DFT results

r2SCAN+rVV10 shifted to the HSE06 gap gives CuZrF$_6$·4H$_2$O (P2$_1$/c) a refractive index at 589 nm (at 31° from a) of 1.43, a refractive index at 589 nm (along b) of 1.46 and a refractive index at 589 nm (at 17° from c) of 1.47.

r2SCAN+rVV10 shifted to the HSE06 gap gives CdBr$_2$·2H$_2$O (C2/m) a refractive index at 589 nm (along b) of 1.70, a refractive index at 589 nm (at 41° from c) of 1.78 and a refractive index at 589 nm (at 48° from a) of 1.85.

r2SCAN+rVV10 shifted to the HSE06 gap predicts that CeSe2Cl2 (C2/m) has a refractive index at 589 nm (at 56° from a) of 2.40, a refractive index at 589 nm (along b) of 2.91 and a refractive index at 589 nm (at 33° from c) of 2.60.

r2SCAN+rVV10 shifted to the HSE06 gap predicts that K$_5$AgBi$_2$ intermetallic (R$\bar{3}$m) has a refractive index at 589 nm (across c) of 2.82 and a refractive index at 589 nm (along c) of 4.86.

r2SCAN shifted to the HSE06 gap gives CaGeMg$_3$N$_4$ (I4$_1$/a) a refractive index at 589 nm (across c) of 2.26 and a refractive index at 589 nm (along c) of 2.19.

r2SCAN+U shifted to the HSE06 gap predicts that SrCr2(P2O7)2 (P-1) has a refractive index at 589 nm (at 50° from b) of 1.70, a refractive index at 589 nm (at 23° from c) of 1.72 and a refractive index at 589 nm (at 37° from a) of 1.73.

r2SCAN+rVV10 shifted to the HSE06 gap predicts that Rb$_2$BaCd$_2$Se$_4$ (rubidium barium cadmium selenide) (C2/m) has a refractive index at 589 nm (at 16° from a) of 2.35, a refractive index at 589 nm (along b) of 2.37 and a refractive index at 589 nm (at 37° from c) of 2.38.

r2SCAN shifted to the HSE06 gap gives F$_6$FrRbTe (P3) a refractive index at 589 nm (across c) of 1.64 and a refractive index at 589 nm (along c) of 1.58.

r2SCAN shifted to the HSE06 gap+SOC gives C$_2$F$_2$O$_6$Pb$_2$Ra (R$\bar{3}$m) a refractive index at 589 nm (across c) of 2.05 and a refractive index at 589 nm (along c) of 1.83.

r2SCAN+U shifted to the HSE06 gap predicts that BeCoO$_6$Si$_2$ (Ibam) has a refractive index at 589 nm (along a) of 1.62, a refractive index at 589 nm (along b) of 1.58 and a refractive index at 589 nm (along c) of 1.59.

r2SCAN+U shifted to the HSE06 gap gives AcB$_4$Fe$_3$O$_{12}$ (R32) a refractive index at 589 nm (across c) of 2.01 and a refractive index at 589 nm (along c) of 1.92.

r2SCAN+rVV10 shifted to the HSE06 gap predicts that C$_{13}$H$_{13}$N$_3$O$_2$ (P2$_1$) has a refractive index at 589 nm (at 32° from a) of 1.84, a refractive index at 589 nm (at 35° from c) of 1.95 and a refractive index at 589 nm (along b) of 2.21.

r2SCAN+U shifted to the HSE06 gap predicts that CsLuMnO$_3$ (cesium lutetium manganese oxide) (Cmcm) has a refractive index at 589 nm (along a) of 1.97, a refractive index at 589 nm (along b) of 1.89 and a refractive index at 589 nm (along c) of 1.94.

r2SCAN shifted to the HSE06 gap+SOC gives Rb$_2$KAu$_3$Bi$_2$ intermetallic (R$\bar{3}$m) a refractive index at 589 nm (across c) of 4.13 and a refractive index at 589 nm (along c) of 4.56.

r2SCAN+rVV10 shifted to the HSE06 gap predicts that the potassium uranium bromide K2UBr6 (P-31m) has a refractive index at 589 nm (across c) of 1.71 and a refractive index at 589 nm (along c) of 1.69.

r2SCAN+rVV10 shifted to the HSE06 gap predicts that GdNO$_4$ (Aem2) has a refractive index at 589 nm (along a) of 1.88, a refractive index at 589 nm (along b) of 1.92 and a refractive index at 589 nm (along c) of 1.80.

r2SCAN shifted to the HSE06 gap predicts that BiCaIO$_2$ (Cmcm) has a refractive index at 589 nm (along a) of 2.31, a refractive index at 589 nm (along b) of 2.20 and a refractive index at 589 nm (along c) of 2.30.

r2SCAN shifted to the HSE06 gap gives HfOS (P4/nmm) a refractive index at 589 nm (across c) of 3.02 and a refractive index at 589 nm (along c) of 2.94.

r2SCAN shifted to the HSE06 gap gives PuF$_3$ (plutonium fluoride) (P6$_3$/mmc) a refractive index at 589 nm (across c) of 1.69 and a refractive index at 589 nm (along c) of 1.72. In the lab, PuF3 (P-3c1) shows a refractive index of 1.684 (at 589 nm, in the basal plane) and a refractive index of 1.685 (at 589 nm, along c).

r2SCAN+rVV10 shifted to the HSE06 gap predicts that C16H12O5S (P-1) has a refractive index at 589 nm (at 6° from a) of 1.72, a refractive index at 589 nm (at 20° from b) of 1.79 and a refractive index at 589 nm (at 23° from c) of 2.05.

r2SCAN+rVV10 shifted to the HSE06 gap gives As$_2$MgS$_4$ (C2/m) a refractive index at 589 nm (at 5° from a) of 2.62, a refractive index at 589 nm (nearly perpendicular to the ab plane) of 2.89 and a refractive index at 589 nm (along b) of 3.60.

r2SCAN+rVV10 shifted to the HSE06 gap predicts that TlNiSbS3 (P21/m) has a refractive index at 589 nm (at 11° from b) of 2.75, a refractive index at 589 nm (at 15° from a) of 2.80 and a refractive index at 589 nm (nearly perpendicular to the ab plane) of 3.50.

r2SCAN+U shifted to the HSE06 gap predicts that LiCuMn2O6 (Cm) has a refractive index at 589 nm (nearly perpendicular to the ab plane) of 2.03, a refractive index at 589 nm (at 29° from b) of 2.94 and a refractive index at 589 nm (at 29° from a) of 3.04.

r2SCAN+rVV10 shifted to the HSE06 gap predicts that TlTeF5 (Pnma) has a refractive index at 589 nm (along a) of 1.73, a refractive index at 589 nm (along b) of 1.79 and a refractive index at 589 nm (along c) of 1.74.